Calculated properties

1. gaseous HfF(NMe2)3, name: tris(dimethylamido)fluorohafnium: binary-encounter-Bethe (BEB) theory on Hartree-Fock orbitals with an ωB97M-V threshold (remark: not checked against measurements; Hartree-Fock's electronic state may differ from DFT's) total electron-impact ionization cross section at 10 eV 0.495 Å², total electron-impact ionization cross section at 12 eV 1.40 Å², total electron-impact ionization cross section at 15 eV 3.33 Å², total electron-impact ionization cross section at 20 eV 8.73 Å², total electron-impact ionization cross section at 30 eV 17.5 Å², total electron-impact ionization cross section at 50 eV 25.2 Å²
2. amorphous In₂O₃ (a-In₂O₃), O atom (bonded to 3 In; 1.78 Å from the defect) at interstitial H (charge -1; as a hydroxyl; nearest metals In at 2.9 Å, In at 2.9 Å, In at 2.9 Å, In at 3.0 Å and In at 3.0 Å): r²SCAN (remark: such values missed their lab check; a learned potential made the glass; it may ionize in a larger cell; metals trap two of the electrons, and in HSE06 such forms are almost never as stable as charge +1; includes a lasting rearrangement of the glass) quadrupole coupling C_Q of ¹⁷O 2.68 MHz, field-gradient asymmetry η 0.52
3. pristine Co(0001), surface Co atom (bonded to 9 Co, and to Mo of the adsorbate; level with the adsorbate-free surface's top heavy atom) beside reacted MoO2Cl2 (split into ClMoO2 (on Co) and Cl (on Co)), adsorption density 1.19 nm⁻²: r2SCAN ΔSCF on r2SCAN+rVV10 geometries (remark: its lab check passed, but had no case like this; its calibration, in a metal, may not carry over; other products may be lower; about the mean of a spin-split line) core-level Co 2p3/2 binding energy (from the Fermi level, calibrated to one measured line) 778.55 eV
4. gas-phase reaction CoCp(CO) + Si(OH)2(OSiH3)2 → CoH(OSi(OH)(OSiH3)2)Cp(CO), second reactant: a molecular model of a geminal silanol; surface modeled: silica: ωB97M-V//ωB97X-D3(BJ) Eckart tunneling factor at the highest transition state (100 °C, singlet path) 3, Eckart tunneling factor at the highest transition state (200 °C, singlet path) 1.9, Eckart tunneling factor at the highest transition state (300 °C, singlet path) 1.5, Eckart tunneling factor at the highest transition state (400 °C, singlet path) 1.4
5. a C vacancy near the interface of SiO2 on 4H-SiC(11-20), 2.2 Å into the 4H-SiC from interface 2, at a site bonded to 4 Si: HSE (remark: one site in one model; the defect moves or rebonds away from this site) net spin moment (charge state 0) 0.00 μB, shortest distance across the vacancy, Si-Si (charge state 0) 3.10 Å
6. gas-phase dissociative ionization e⁻ + TiMe3 → TiMe2 + CH3⁺ + 2 e⁻: r2SCAN-D4//ωB97X-D3(BJ) (remark: not checked against measurements) thermochemical threshold energy at 0 K 12.79 eV
7. gas-phase dissociation GeMe3(CF3) → GeMe3 + CF3: PBE0-D3(BJ)//ωB97X-D3(BJ) (remark: not checked against measurements) bond dissociation energy at 0 K 3.37 eV
8. OH-terminated amorphous SiO₂ (4.1 OH nm⁻²), O atom (in a molecule with no bond to the surface; bonded to H and C; accepting an H bond from O, donating an H bond to O) of intact adsorbed BuOH, adsorption density 0.69 nm⁻²: HSE06 ΔSCF on r2SCAN+rVV10 geometries (remark: its lab check passed, but had no case like this; one small patch, and a learned potential made the glass; the surface is metastable, as it has a lower form) core-level O 1s binding energy (from the vacuum level of the adsorbate-free surface, calibrated to one measured line) 538.45 eV, core-level O 1s binding-energy shift (relative to the substrate's own line) 0.28 eV
9. B-doped wurtzite AlN with B on 12.5% of cation sites, fully relaxed, one Al₄₂B₆N₄₈ SQS, lowest unconstrained polarization switching pathway found for 48 f.u.: HSE06 on r2SCAN+rVV10 geometries calculated band gap (at the transition state) 5.32 eV
10. bare W(110), C atom (bonded to 3 H and N; one of 8 alike) of intact adsorbed Hf(NMe2)4, coverage 0.88 per nm²: r2SCAN ΔSCF on r2SCAN+rVV10 geometries (remark: not checked against measurements; at best metastable, as a reacted form is lower; the hole is probably overscreened in this small cell; a charge-transfer final state, so the main line may lie higher) core-level C 1s binding-energy shift (relative to C bonded to 3 H and N in gaseous Hf(NMe2)4, after adding the adsorbate-free surface's work function) 0.42 eV, final-state (screening) part of the C 1s shift (relative to C bonded to 3 H and N in gaseous Hf(NMe2)4, after adding the adsorbate-free surface's work function) -1.45 eV
11. tetragonal (P42/nmc) Hf0.5Zr0.5O2 with Be on 3.12% of the cation sites and compensating vacancies on 1.56% of the O sites, clamped to the polar phase's (001) plane at 0% biaxial strain, in its own lowest orientation, one quasi-random Zr16Hf15BeO63 cell: GGA-PBEsol (remark: the same calculation in r2SCAN+rVV10 missed its lab check; the tetragonal cell is distorted, and is tetragonal only on average) mean static permittivity (at fixed strain) 34.6, static permittivity normal to the film (at fixed strain, with its fourfold axis in the film's plane) 39.7, lowest principal static permittivity (at fixed strain) 20.5, middle principal static permittivity (at fixed strain) 39.2, highest principal static permittivity (at fixed strain) 44.1
12. monoclinic HfZrO₄ [Pc, No. 7], O–Si defect pair (Oᵢ–Si_Hf), polar orthorhombic phase, Hf and Zr in alternate (001) planes, charge 0, atom: O with 1 O at 1.44 Å, 1 Hf at 2.15 Å and 1 Zr at 2.17 Å, bonded to the defect's own O: r²SCAN Bader charge of O (ground state) -0.72 e, change in the Bader charge of O (from the perfect crystal) 0.60 e
13. the reaction 2 Al(CH3CH(CH2)CH3)3(g) + 1/2 [RhCl(CO)2]2(g) → RhAl(s) + Al(CH3CH(CH2)CH3)2Cl(g) + 4 CH3C(CH2)CH3(g) + 2 CO(g) + 2 H2(g): rev-vdW-DF2 (remark: this method missed its lab check, putting depositions too far uphill) electronic reaction energy 1.03 eV, reaction free energy with each gas at 1 bar (200 °C) -4.19 eV, reaction free energy with each gas at 1 bar (300 °C) -5.13 eV, reaction free energy with each gas at 1 bar (400 °C) -6.07 eV
14. aqueous cleavage of the Si-O bond of Si(CH2NH2)(OH)2-OSiH3 (a cluster model of a low-k film or a silane's monolayer) by F⁻, with 3 extra explicit water molecules and 1 M etchant, via an associative route: ωB97M-V/C-PCM//B3LYP-D4 (remark: this method missed its lab check) Gibbs energy barrier at 25 °C (largest rise from the reactants or any minimum reached first) 39.1 kJ/mol, log10 of the Eyring rate per bond in s⁻¹ (25 °C, 1 mol/L of etchant) 5.9
15. thermal ALD of Ru on Ru(0001) from Ru(dmbd)(CO)3, then chd, doses: 10 Pa for 2 s then 100 Pa for 10 s, with 5 s purges, chd: 1,3-cyclohexadiene, dmbd: 2,3-dimethylbutadiene: a mean-field microkinetic model on optB88-vdW//rev-vdW-DF2 (worse than guessing on published processes) (remark: this model missed its lab check; the model has no sink for the precursor's carbon, so any that stays limits growth; no growth of Ru, with solid C favoured; that may be false, as this functional puts deposition too far uphill; the precursor alone deposits more if its residues can form a compound) net Ru growth per cycle (400 °C) 0.00 atoms/nm²
16. MFM capacitor at V = 0 (film: Pca21 Hf₀.₅Zr₀.₅O₂ (111), both electrodes: Ru (0001)), 6 cation planes thick, ordered alloy, hcp Ru strained to fit the film, abrupt single-domain model, polarization counted from cubic fluorite, with Ta in place of all the outermost cations and 1/2 O added for each outermost cation at its top interface, polarized away from the top interface: RPBE on r2SCAN+rVV10 geometries (remark: not checked against measurements) out-of-plane electric field in the film (negative if it opposes the polarization) 5.4 MV/cm